{"compound": "amorphous In-Ga oxide (In:Ga = 1:2)", "system": "O atom (bonded to 3 In and 1 Ga; 3.74 Å from the defect) at an O vacancy (charge +2; the missing O was bonded to 2 In and 1 Ga; nearest metals Ga at 2.2 Å, In at 2.5 Å, Ga at 2.5 Å, In at 2.9 Å and In at 3.5 Å)", "method": "r2SCAN", "remark": "not checked against measurements; a learned potential made the glass; without the cell's charged background, about 0.2 eV higher per unit of positive charge; with the core hole its sign may differ", "O 1s binding energy shift without final-state effects, relative to the O average in the defect-free film [eV]": -0.58, "initial-state O 1s core-level binding energy shift relative to the same atom in the defect-free structure [eV]": -0.30}
{"compound": "gaseous B(SiMe3)Cl2", "system": "name: dichloro(trimethylsilyl)borane", "method": "G0W0@ωB97X-D3(BJ)//ωB97X-D3(BJ)", "IE of occupied level 1, numbered from the top with degenerate levels merged [eV]": 10.0, "IE of occupied level 2, numbered from the top with degenerate levels merged [eV]": 11.1, "IE of occupied level 3, numbered from the top with degenerate levels merged [eV]": 11.6, "IE of occupied level 4, numbered from the top with degenerate levels merged [eV]": 12.0, "IE of occupied level 5, numbered from the top with degenerate levels merged [eV]": 13.2, "IE of occupied level 6, numbered from the top with degenerate levels merged [eV]": 13.8}
{"compound": "a shorted capacitor of wurtzite Al0.67Sc0.33N (0001) between Mo(110) electrodes", "system": "8 cation planes thick, ordered alloy with zigzag chains of the rarer cation, bcc Mo strained to fit the film, single domain, with Ga in place of all the outermost cations at its top interface, polarized toward the top interface, planes counted from the interface that the polarization points away from", "method": "r2SCAN+rVV10", "remark": "not checked against measurements", "average Bader charge of the cations in cation plane 1 [e]": 2.20, "average Bader charge of the cations in cation plane 2 [e]": 2.24, "average Bader charge of the cations in cation plane 3 [e]": 2.24, "average Bader charge of the cations in cation plane 4 [e]": 2.24, "average Bader charge of the cations in cation plane 5 [e]": 2.24, "average Bader charge of the cations in cation plane 6 [e]": 2.24}
{"compound": "gaseous GeMe2(CF3)", "system": "name: dimethyl(trifluoromethyl)germanium", "method": "binary-encounter-Bethe (BEB) theory on G0W0 levels//ωB97X-D3(BJ)", "remark": "not checked against measurements", "total electron impact ionisation cross-section at 10 eV [Å²]": 0.176, "total electron impact ionisation cross-section at 12 eV [Å²]": 0.515, "total electron impact ionisation cross-section at 15 eV [Å²]": 1.39, "total electron impact ionisation cross-section at 20 eV [Å²]": 4.12, "total electron impact ionisation cross-section at 30 eV [Å²]": 8.74, "total electron impact ionisation cross-section at 50 eV [Å²]": 12.9}
{"compound": "clean Ir(111) surface", "system": "N atom (in C2CoNO3; bonded to O and Co, and to Ir of the surface) of reacted Co(CO)3(NO) (split into C2CoNO3 (on Ir) and CO (on Ir)), coverage 0.98 × 10¹⁴ cm⁻²", "method": "PBEsol ΔSCF on r2SCAN+rVV10 geometries", "remark": "its lab check passed, but had no case like this; other products may be lower", "N 1s core-level binding energy (CLBE, Fermi-level reference, aligned to one measured peak) [eV]": 400.41}
{"compound": "nitrogen ingress at the Ni/Si-terminated (010) face of NiSi", "system": "cell convention b < a < c, N, 1.7 nm⁻², most stable site with depth d ≤ 2.15 Å → most stable site with 2.15 Å ≤ d ≤ 4.3 Å", "method": "r2SCAN+rVV10 on rescaled rev-vdW-DF2 geometries", "remark": "not checked against measurements; a host atom moved far off its site; metastable, as a structure with a displaced host atom lies lower; the saddle leads to a state with a displaced host atom; not the effective barrier, as the route passes a lower minimum that would trap the atom", "energy of the saddle point relative to the starting site, without zero-point energy [eV]": 1.01}
{"compound": "alpha-aluminium oxide", "space_group": "R-3c", "system": "silicon dopant on an aluminum site, total magnetic moment 0 μB for q = +1 and 1 μB for q = 0", "method": "r2SCAN", "remark": "one charge is never the lowest (negative U); this method missed its lab check", "(+/0) level relative to the valence band maximum [eV]": 6.76, "(+/0) level's depth below the conduction band minimum [eV]": 0.39}
{"compound": "clean β-Ga2O3(010)", "system": "ligand transfer O* + CCl4 → O-CCl3* + Cl*, which hands Cl to a top Ga atom (originally bonded to 3 O), simulation cell with a 1.37 nm² cross-section parallel to the surface", "method": "rev-vdW-DF2//r2SCAN+rVV10", "remark": "not checked against measurements; includes a rearrangement of the surface; its electronic state is in doubt; the path was followed in a higher electronic state; the surface is metastable, as it has a lower form", "E_b,rev [eV]": 2.39}